[r²SCAN] Sn2In6Ca (space group P-3m1): mean atoms-in-molecules (AIM) charge on Ca = 1.37 e, mean atoms-in-molecules (AIM) charge on In = -0.05 e, mean atoms-in-molecules (AIM) charge on Sn = -0.52 e
[r²SCAN] Ru7Lu4Ge6 (space group Im-3m): mean atoms-in-molecules (AIM) charge on Lu = 1.67 e, mean atoms-in-molecules (AIM) charge on Ru = -0.62 e, mean atoms-in-molecules (AIM) charge on Ge = -0.39 e
[r2SCAN+rVV10] CeTlK2Se4 (space group P2/m): mean atoms-in-molecules (AIM) charge on K = 0.80 e, mean atoms-in-molecules (AIM) charge on Tl = 0.79 e, mean atoms-in-molecules (AIM) charge on Ce = 1.86 e, mean atoms-in-molecules (AIM) charge on Se = -1.06 e
[r²SCAN] Zn4AgPt3Sr2 (space group P-4m2): mean atoms-in-molecules (AIM) charge on Sr = 1.44 e, mean atoms-in-molecules (AIM) charge on Pt = -1.25 e, mean atoms-in-molecules (AIM) charge on Ag = -0.27 e, mean atoms-in-molecules (AIM) charge on Zn = 0.29 e
[r2SCAN+rVV10] Sn5AuSe4 (space group I4/mmm): mean atoms-in-molecules (AIM) charge on Au = -0.79 e, mean atoms-in-molecules (AIM) charge on Sn = 0.88 e, mean atoms-in-molecules (AIM) charge on Se = -0.90 e
[r2SCAN+rVV10] K6GeBr8 (space group R-3): mean atoms-in-molecules (AIM) charge on K = 0.84 e, mean atoms-in-molecules (AIM) charge on Ge = 1.00 e, mean atoms-in-molecules (AIM) charge on Br = -0.76 e
[r²SCAN] RuBaK2O4 (space group I-4m2): mean atoms-in-molecules (AIM) charge on K = 0.82 e, mean atoms-in-molecules (AIM) charge on Ba = 1.58 e, mean atoms-in-molecules (AIM) charge on Ru = 1.44 e, mean atoms-in-molecules (AIM) charge on O = -1.17 e
[r²SCAN] Y6Ru5Cu (space group Immm): mean atoms-in-molecules (AIM) charge on Y = 1.51 e, mean atoms-in-molecules (AIM) charge on Ru = -1.60 e, mean atoms-in-molecules (AIM) charge on Cu = -1.03 e
[r2SCAN+rVV10] BaZn2SnBi (space group P4/nmm): mean atoms-in-molecules (AIM) charge on Ba = 1.27 e, mean atoms-in-molecules (AIM) charge on Zn = -0.05 e, mean atoms-in-molecules (AIM) charge on Sn = -0.67 e, mean atoms-in-molecules (AIM) charge on Bi = -0.51 e
[r2SCAN+U+rVV10] CrCuTl2Br6 (space group Fm-3m): mean atoms-in-molecules (AIM) charge on Tl = 0.75 e, mean atoms-in-molecules (AIM) charge on Cu = 0.71 e, mean atoms-in-molecules (AIM) charge on Cr = 1.43 e, mean atoms-in-molecules (AIM) charge on Br = -0.61 e
[r²SCAN] Fe3Y4B6 (space group C2/m): mean atoms-in-molecules (AIM) charge on Y = 1.38 e, mean atoms-in-molecules (AIM) charge on Fe = -0.53 e, mean atoms-in-molecules (AIM) charge on B = -0.66 e
[r²SCAN] Ti6Ta2Mo (space group P-3): mean atoms-in-molecules (AIM) charge on Ti = 0.83 e, mean atoms-in-molecules (AIM) charge on Ta = -1.64 e, mean atoms-in-molecules (AIM) charge on Mo = -1.69 e
[r2SCAN+U] NbPtNiO6 (space group P42nm): mean atoms-in-molecules (AIM) charge on Ni = 1.42 e, mean atoms-in-molecules (AIM) charge on Pt = 1.88 e, mean atoms-in-molecules (AIM) charge on Nb = 2.88 e, mean atoms-in-molecules (AIM) charge on O = -1.03 e
[r2SCAN+rVV10] MoV2Te6 (space group C2/m): mean atoms-in-molecules (AIM) charge on V = 1.12 e, mean atoms-in-molecules (AIM) charge on Mo = 0.72 e, mean atoms-in-molecules (AIM) charge on Te = -0.49 e
[r²SCAN] Cu2U3S7 (space group P63): mean atoms-in-molecules (AIM) charge on Cu = 0.48 e, mean atoms-in-molecules (AIM) charge on U = 2.10 e, mean atoms-in-molecules (AIM) charge on S = -1.04 e
[r2SCAN+rVV10] TaAmK5P4 (space group Cc): mean atoms-in-molecules (AIM) charge on K = 0.75 e, mean atoms-in-molecules (AIM) charge on Am = 1.29 e, mean atoms-in-molecules (AIM) charge on Ta = 1.52 e, mean atoms-in-molecules (AIM) charge on P = -1.63 e